Computed values

## (0001)-oriented beta-Si₃N₄ with surface concentrations of 6.0 NH₂/nm2 and 6.0 NH/nm2, reaction Ta-N-H* + BCl3 → Ta-N-BCl2* + HCl (next cycle's ligand exchange; following N-H* + TaCl5 → N-TaCl4* + HCl and then N-TaCl4* + NH3 → N-TaCl3(NH2)* + HCl and then N-TaCl3(NH2)* + NH3 → N-TaCl2(NH2)2* + HCl and then N-TaCl2(NH2)2* + NH3 → N-TaCl(NH2)3* + HCl and then N-TaCl(NH2)3* + NH3 → N-Ta(NH2)4* + HCl; the grafted Ta is bonded to one NH of the surface), cell area 1.50 nm²
transition-state theory on r2SCAN+rVV10 results
remark: this method missed its lab check on barriers; the products lie above the transition state
log10 of the rate constant of crossing the barrier in s⁻¹ (from the adsorbed state, 100 °C): 0.8
log10 of the rate constant of crossing the barrier in s⁻¹ (from the adsorbed state, 200 °C): 3.3
log10 of the rate constant of crossing the barrier in s⁻¹ (from the adsorbed state, 300 °C): 4.9
log10 of the rate constant of crossing the barrier in s⁻¹ (from the adsorbed state, 400 °C): 6.0

## amorphous Si2N2O with 1.7 NH2, 3.4 OH and 3.4 NH per nm², etch step (*N)(*O)2Si(NH2) + HF(g) + H2O(g) → (*N)(*O)SiF(NH2) + *OH + H2O(g) (HF breaking the Si-O back bond, with H2O as the proton's relay), at the Si that starts bonded to O at 1.63, O at 1.64, N at 1.71 and N at 1.72 Å, whose 1.63 Å bond breaks, 1.18 nm² cell
transition-state theory on RPBE//r2SCAN+rVV10 results
remark: r2SCAN+rVV10 missed its lab check on barriers; a higher saddle may lie on the way; a lower path may exist; its edge-sharing tetrahedra may be unusually reactive; one patch of a glass that a learned potential made; one site of one small amorphous model; the surface is metastable, as it has a lower form
log10 of the rate constant of crossing the barrier in s⁻¹ (from the adsorbed state, 25 °C): -10.2
log10 of the rate constant of crossing the barrier in s⁻¹ (from the adsorbed state, 250 °C): -0.7
log10 of the rate constant of crossing the barrier in s⁻¹ (from the adsorbed state, 600 °C): 4.4

## α-quartz SiO₂(101̄0) (7.6 vicinal silanols nm⁻²), reaction O-H* + AlMe3 → O-AlMe2* + CH4 (first ligand exchange), 1.31 nm² supercell
transition-state theory on r2SCAN+rVV10 results
remark: this method missed its lab check on barriers
log10 of the rate constant of crossing the barrier in s⁻¹ (from the adsorbed state, 100 °C): 8.0
log10 of the rate constant of crossing the barrier in s⁻¹ (from the adsorbed state, 200 °C): 8.9
log10 of the rate constant of crossing the barrier in s⁻¹ (from the adsorbed state, 300 °C): 9.5
log10 of the rate constant of crossing the barrier in s⁻¹ (from the adsorbed state, 400 °C): 10.0

## zinc blende ZnS(110), unpassivated, etch step *SH + *SH → *S + H2S(g) (H2S forming from SH and a neighbouring SH; once the site has reacted with 2 HBr), 1.22 nm² supercell
transition-state theory on HSE06-D3(BJ)//r2SCAN+rVV10 results
remark: not checked against measurements; the initial surface may have a lower form
log10 of the rate constant of crossing the barrier in s⁻¹ (25 °C): -6.7
log10 of the rate constant of crossing the barrier in s⁻¹ (250 °C): 1.9
log10 of the rate constant of crossing the barrier in s⁻¹ (600 °C): 6.4

## clean InN(0001)-(2×2) surface with In adatoms, reaction N2H4(g) → NH2* + NH2* (dissociative adsorption; NH2 goes to the In rest atom and NH2 to the In adatom) at an adatom and the nearest rest atom (bare In and bare In), 1.30 nm² supercell
transition-state theory on rev-vdW-DF2//r2SCAN+rVV10 results
remark: r2SCAN+rVV10 missed its lab check on barriers; a structure isn't fully relaxed
log10 of the rate constant of crossing the barrier in s⁻¹ (from the adsorbed state, 400 °C): 6.7
log10 of the rate constant of crossing the barrier in s⁻¹ (from the adsorbed state, 550 °C): 8.0
log10 of the rate constant of crossing the barrier in s⁻¹ (from the adsorbed state, 700 °C): 8.9

## bare α-Al2O3(0001), reaction SiH2Cl2 → SiH2Cl* + Cl* (dissociative adsorption), cell area 1.37 nm²
transition-state theory on r2SCAN+rVV10 results
remark: this method missed its lab check on barriers
log10 of the rate constant of crossing the barrier in s⁻¹ (from the adsorbed state, 100 °C): 9.3
log10 of the rate constant of crossing the barrier in s⁻¹ (from the adsorbed state, 200 °C): 9.9
log10 of the rate constant of crossing the barrier in s⁻¹ (from the adsorbed state, 300 °C): 10.3
log10 of the rate constant of crossing the barrier in s⁻¹ (from the adsorbed state, 400 °C): 10.6

## diamond(110) that is otherwise H-covered, reaction PH2* → PH* + H* (decomposition of an adsorbed fragment; the group's H moves to a surface C atom that is bonded to its site) at two bonded surface atoms (C-PH2 and bare C), cell area 1.07 nm²
transition-state theory on HSE06-D3(BJ)//r2SCAN+rVV10 with a CCSD(T) cluster correction results
remark: r2SCAN+rVV10 missed its lab check on barriers
log10 of the rate constant of crossing the barrier in s⁻¹ (700 °C): 9.1
log10 of the rate constant of crossing the barrier in s⁻¹ (900 °C): 9.8
log10 of the rate constant of crossing the barrier in s⁻¹ (1100 °C): 10.3

## amorphous HfOF2, ligand transfer F* + Al(CH3)3 → CH3* + AlF(CH3)2, which hands CH3 to a top Hf atom (originally bonded to 6 F), 1.39 nm² cell
transition-state theory on HSE06-D3(BJ)//r2SCAN+rVV10 results
remark: r2SCAN+rVV10 missed its lab check on barriers; a higher saddle may lie on the way; one site of one small amorphous model; the barrier may be largely the molecule's release from another site; the products lie above the transition state
log10 of the rate constant of crossing the barrier in s⁻¹ (from the adsorbed state, 150 °C): 5.3
log10 of the rate constant of crossing the barrier in s⁻¹ (from the adsorbed state, 250 °C): 6.7
log10 of the rate constant of crossing the barrier in s⁻¹ (from the adsorbed state, 350 °C): 7.6

## adsorbate-free W(110), reaction Cl* + AlMe2* → AlMe2Cl (ligand's removal by a reducing agent's fragment; following AlMe2Cl → AlMe2* + Cl*; the grafted Al is bonded to four W of the surface), 1.13 nm² supercell
transition-state theory on rev-vdW-DF2//r2SCAN+rVV10 results
remark: not checked against measurements; the products lie above the transition state; the starting surface has a lower form
log10 of the rate constant of crossing the barrier in s⁻¹ (100 °C): 7.2
log10 of the rate constant of crossing the barrier in s⁻¹ (200 °C): 8.2
log10 of the rate constant of crossing the barrier in s⁻¹ (300 °C): 9.0
log10 of the rate constant of crossing the barrier in s⁻¹ (400 °C): 9.4

## otherwise H-passivated Si(001)-(2 × 1) surface, reaction GeCl3* + H* → GeCl2* + HCl(g) (elimination from an adsorbed fragment; the group's Cl leaves with the other site's H) at neighbouring atoms of two dimers in one row (Ge-GeCl3 and Ge-H), cell area 2.36 nm²
transition-state theory on r2SCAN+rVV10 results
remark: not checked against measurements; the products lie above the transition state
log10 of the rate constant of crossing the barrier in s⁻¹ (400 °C): -1.6
log10 of the rate constant of crossing the barrier in s⁻¹ (600 °C): 2.0
log10 of the rate constant of crossing the barrier in s⁻¹ (800 °C): 4.3
log10 of the rate constant of crossing the barrier in s⁻¹ (1000 °C): 5.9

## otherwise unpassivated Ge(001)-(2×1), reaction PHC(CH3)3* → PC(CH3)3* + H* (decomposition of an adsorbed fragment; the group's H moves to a surface Ge atom that is three or more bonds from its site, and its P atom bonds to a surface Ge atom that is two bonds from its site) at the two atoms of one dimer (Ge-PHC(CH3)3 and Ge-H), 2.56 nm² supercell
transition-state theory on HSE06-D3(BJ)//r2SCAN+rVV10 results
remark: r2SCAN+rVV10 missed its lab check on barriers
log10 of the rate constant of crossing the barrier in s⁻¹ (300 °C): 0.3
log10 of the rate constant of crossing the barrier in s⁻¹ (400 °C): 2.2
log10 of the rate constant of crossing the barrier in s⁻¹ (500 °C): 3.5

## H-terminated Si₀.₂₅Ge₀.₇₅(001)-(2×1) apart from the reaction site, reaction Cl* + H* → HCl(g) (recombinative desorption) at neighbouring atoms of two dimers in one row (Si-Cl and Si-H), 2.51 nm² supercell
transition-state theory on rev-vdW-DF2//r2SCAN+rVV10 results
remark: r2SCAN+rVV10 missed its lab check on barriers; a lower path may exist; one random arrangement of the alloy; the products lie above the transition state
log10 of the rate constant of crossing the barrier in s⁻¹ (300 °C): -9.8
log10 of the rate constant of crossing the barrier in s⁻¹ (400 °C): -6.3
log10 of the rate constant of crossing the barrier in s⁻¹ (500 °C): -3.7

## clean Ge(001) 2×1, reaction SiH3CH3(g) → SiH2CH3* + H* (dissociative adsorption; SiH2CH3 goes to the P atom and H to the Ge atom) at the two atoms of one dimer (bare Ge and bare P), 2.56 nm² supercell
transition-state theory on HSE06-D3(BJ)//r2SCAN+rVV10 results
remark: r2SCAN+rVV10 missed its lab check on barriers
log10 of the rate constant of crossing the barrier in s⁻¹ (from the adsorbed state, 300 °C): 8.7
log10 of the rate constant of crossing the barrier in s⁻¹ (from the adsorbed state, 400 °C): 9.2
log10 of the rate constant of crossing the barrier in s⁻¹ (from the adsorbed state, 500 °C): 9.5

## hydroxylated rutile-phase SnO₂(110) bearing 4.7 terminal and 4.7 bridging OH groups per nm², reaction O-InMe(dmp)* + H2O → O-In(OH)(dmp)* + CH4 (co-reactant's ligand exchange; following O-H* + InMe2(dmp) → O-InMe(dmp)* + CH4; the grafted In is bonded to two OH of the surface; dmp = 3-dimethylaminopropyl), 1.29 nm² supercell
transition-state theory on RPBE//r2SCAN+rVV10 results
remark: r2SCAN+rVV10 missed its lab check on barriers; a higher saddle may lie on the way; a lower path may exist; sensitive to the slab's thickness
log10 of the rate constant of crossing the barrier in s⁻¹ (from the adsorbed state, 300 °C): 0.4
log10 of the rate constant of crossing the barrier in s⁻¹ (from the adsorbed state, 400 °C): 2.2

## clean (110) surface of InAs, reaction MeOH → OMe* + H* (dissociative adsorption), 1.57 nm² supercell
transition-state theory on HSE06-D3(BJ)//r2SCAN+rVV10 results
remark: r2SCAN+rVV10 missed its lab check on barriers
log10 of the rate constant of crossing the barrier in s⁻¹ (from the adsorbed state, 400 °C): 1.1

## hydroxylated monoclinic HfO₂(001) surface with a bridging OH density of 7.6 nm⁻², reaction O-H* + MgCp2 → O-Mg(C5H5)* + CpH (first ligand exchange), 1.06 nm² supercell
transition-state theory on HSE06-D3(BJ)//r2SCAN+rVV10 results
remark: r2SCAN+rVV10 missed its lab check on barriers; a higher saddle may lie on the way
log10 of the rate constant of crossing the barrier in s⁻¹ (from the adsorbed state, 100 °C): 8.8
log10 of the rate constant of crossing the barrier in s⁻¹ (from the adsorbed state, 200 °C): 9.6
log10 of the rate constant of crossing the barrier in s⁻¹ (from the adsorbed state, 300 °C): 10.1
log10 of the rate constant of crossing the barrier in s⁻¹ (from the adsorbed state, 400 °C): 10.5

## otherwise H-covered Al₀.₅Ga₀.₅N(0001), reaction CH3* + H* → CH4(g) (recombinative desorption) at two neighbouring top atoms (Ga-CH3 and Ga-H), three-quarter H coverage of the outermost atoms, 1.02 nm² cell
transition-state theory on rev-vdW-DF2//r2SCAN+rVV10 results
remark: r2SCAN+rVV10 missed its lab check on barriers; one random arrangement of the alloy
log10 of the rate constant of crossing the barrier in s⁻¹ (700 °C): 1.8
log10 of the rate constant of crossing the barrier in s⁻¹ (900 °C): 3.7
log10 of the rate constant of crossing the barrier in s⁻¹ (1100 °C): 5.1

## hydroxylated wurtzite ZnO(0001) surface with a bridging OH density of 5.6 nm⁻², reaction O-H* + O-InMe2* → (O)2InMe* + CH4 (later ligand exchange; following O-H* + InMe3 → O-InMe2* + CH4; the grafted In is bonded to one O and one OH of the surface), 1.08 nm² supercell
transition-state theory on ωB97M-V//r2SCAN+rVV10 results
remark: r2SCAN+rVV10 missed its lab check on barriers; may be largely strain; the polar slab has an unscreened field; this method's largest rise lies between other states
log10 of the rate constant of crossing the barrier in s⁻¹ (from an intermediate, 100 °C): 0.5
log10 of the rate constant of crossing the barrier in s⁻¹ (from an intermediate, 200 °C): 3.1
log10 of the rate constant of crossing the barrier in s⁻¹ (from an intermediate, 300 °C): 4.8
log10 of the rate constant of crossing the barrier in s⁻¹ (from an intermediate, 400 °C): 6.0

## δ-ZnCl₂ cut to expose its (100) plane, ligand transfer Cl* + Hacac → acac* + HCl, which hands acac to a top Zn atom (originally bonded to 4 Cl), 1.82 nm² supercell
transition-state theory on r2SCAN+rVV10 results
remark: this method missed its lab check on barriers; a lower path may exist; the products lie above the transition state
log10 of the rate constant of crossing the barrier in s⁻¹ (from the adsorbed state, 150 °C): -2.6
log10 of the rate constant of crossing the barrier in s⁻¹ (from the adsorbed state, 250 °C): 0.4
log10 of the rate constant of crossing the barrier in s⁻¹ (from the adsorbed state, 350 °C): 2.5

## hydroxylated β-Ga2O3(010), with 5.8 terminal OH and 5.8 bridging OH per nm², reaction O-GaEt2* + H2O2 → O-GaEt(OEt)* + H2O (oxidant's insertion; following O-H* + GaEt3 → O-GaEt2* + C2H6; the grafted Ga is bonded to one O and one OH of the surface), 1.37 nm² cell
transition-state theory on rev-vdW-DF2//r2SCAN+rVV10 results
remark: not checked against measurements; a higher saddle may lie on the way; a lower path may exist; a structure isn't fully relaxed; the barrier may be largely the molecule's release from another site
log10 of the rate constant of crossing the barrier in s⁻¹ (from the adsorbed state, 400 °C): 5.8